DFT results

| compound | case | method | remark | result |
|---|---|---|---|---|
| EtOH adsorbed on Si(100)-(2×1), with one Cl on each dimer atom | coverage 0.85 per nm², intact | r²SCAN+rVV10 | - | adsorbate charge state from Bader charge analysis (net charge, electron gain negative) 0.00 e; adsorption-induced change in vacuum level, ΔE$_{vac}$ 0.31 eV |
| BH$_{2}$ on Ir(111) with 21.3 preadsorbed B atoms per nm² | 1.03 nm² cell | rev-vdW-DF2 | the search may have missed a lower arrangement of the layer | sum of net atomic Bader charges over the adsorbate 0.22 e; adsorption-induced work function change 0.21 eV; highest harmonic wavenumber of the adsorbate 2519 cm⁻¹ |
| Ru(EtCp)2 adsorbed on Ru(0001) precovered with 7.5 NH per nm² | 1.59 nm² cell | rev-vdW-DF2 | - | sum of net atomic Bader charges over the adsorbate -0.05 e; adsorption-induced work function change 0.07 eV; highest harmonic wavenumber of the adsorbate 3141 cm⁻¹ |
| cyclic surface species cyclo[CH(Si)CHCHCHCH] on the mixed silicon/titanium-terminated Ti$_{5}$Si$_{3}$(0001) face | - | rev-vdW-DF2 | the program warned about an electronic state; some starts fell apart, so it may be short-lived | sum of net atomic Bader charges over the adsorbate -1.07 e; work function change upon adsorption at one adsorbate per 1.44 nm² -0.40 eV; highest harmonic wavenumber of the adsorbate 3101 cm⁻¹ |
| AlMe3 adsorbed on hydroxylated hexagonal La2O3(0001), with 10.0 OH per nm² | coverage 0.83 per nm², intact | r²SCAN+rVV10 | one of several forms of this termination; the surface is metastable, as it has a lower form; a bond of the surface opens | adsorbate charge state from Bader charge analysis (net charge, electron gain negative) 0.01 e; adsorption-induced change in vacuum level, ΔE$_{vac}$ 0.88 eV |
| Al(CH3CH(CH2)CH3)(EtCp) adsorbed on Al/Co-terminated CoAl(110) | - | rev-vdW-DF2 | the program warned about an electronic state | sum of net atomic Bader charges over the adsorbate -0.32 e; work function change upon adsorption at one adsorbate per 1.6 nm² -0.59 eV; highest harmonic wavenumber of the adsorbate 3038 cm⁻¹ |
| pyridine adsorbed on bare Ni(111) | coverage 1.20 per nm², intact | r²SCAN+rVV10 | - | adsorbate charge state from Bader charge analysis (net charge, electron gain negative) -0.53 e; work function change upon adsorption -0.92 eV; unsigned net spin moment of the adsorbate by Hirshfeld population analysis 0.20 μB |
| Al(CH3O)Cl adsorbed on Al-terminated Al3Ta(110) | - | rev-vdW-DF2 | - | sum of net atomic Bader charges over the adsorbate -0.40 e; work function change upon adsorption at one adsorbate per 1.4 nm² -0.06 eV; highest harmonic wavenumber of the adsorbate 3037 cm⁻¹ |
| 3-hexyne adsorbed on amorphous SiO2 with 4.1 Si-CH3 per nm² | coverage 0.69 per nm², intact | r²SCAN+rVV10 | one small patch, and a learned potential made the glass; at best metastable, as a reacted form is lower in r2SCAN+rVV10 | adsorbate charge state from Bader charge analysis (net charge, electron gain negative) 0.01 e; adsorption-induced change in vacuum level, ΔE$_{vac}$ 0.04 eV |
| CCHCHCC adsorbed on Rh(211) | - | rev-vdW-DF2 | - | sum of net atomic Bader charges over the adsorbate -0.83 e; work function change upon adsorption at one adsorbate per 1.07 nm² -0.35 eV; highest harmonic wavenumber of the adsorbate 3068 cm⁻¹ |
| H2O adsorbed on bare Ta(110) | coverage 0.81 per nm², intact | r²SCAN+rVV10 | at best metastable, as a reacted form is lower in r2SCAN+rVV10 | adsorbate charge state from Bader charge analysis (net charge, electron gain negative) -0.06 e; work function change upon adsorption -0.61 eV |
| Mo(N(CH3)2) adsorbed on Mo(110) precovered with 10.7 O per nm² | 1.12 nm² cell | rev-vdW-DF2 | the layer rearranges into a higher form than its reference, and a lower one may exist; the layer has a lower arrangement that the search missed | sum of net atomic Bader charges over the adsorbate 0.48 e; adsorption-induced work function change -1.21 eV; highest harmonic wavenumber of the adsorbate 3035 cm⁻¹ |
| Cu(111) with adsorbed SiBr$_{4}$ and no other surface species or termination layer | coverage 1.14 per nm², intact | r²SCAN+rVV10 | at best metastable, as a reacted form is lower in r2SCAN+rVV10 | adsorbate charge state from Bader charge analysis (net charge, electron gain negative) -0.02 e; work function change upon adsorption -0.74 eV |
| CH$_{2}$CHCH on tetragonal MoSi$_{2}$(112) with Si termination | - | rev-vdW-DF2 | - | sum of net atomic Bader charges over the adsorbate -1.40 e; work function change upon adsorption at one adsorbate per 1.24 nm² -0.32 eV; highest harmonic wavenumber of the adsorbate 3025 cm⁻¹ |
| SiMe2(NMe2)2 adsorbed on bare α-MoO3(010) | coverage 0.77 per nm², intact | r²SCAN+rVV10 | the gap nearly closes, so it's sensitive to the cell and method; at best metastable, as a reacted form is lower in r2SCAN+rVV10 | adsorbate charge state from Bader charge analysis (net charge, electron gain negative) 0.67 e; adsorption-induced change in vacuum level, ΔE$_{vac}$ -1.92 eV; unsigned net spin moment of the adsorbate by Hirshfeld population analysis 0.64 μB |
| clean alpha-phase Al$_{2}$O$_{3}$(0001) substrate after NH$_{2}$ adsorption | coverage 0.73 per nm², intact | r²SCAN+rVV10 | - | adsorbate charge state from Bader charge analysis (net charge, electron gain negative) -0.19 e; adsorption-induced change in vacuum level, ΔE$_{vac}$ -0.41 eV; unsigned net spin moment of the adsorbate by Hirshfeld population analysis 0.71 μB |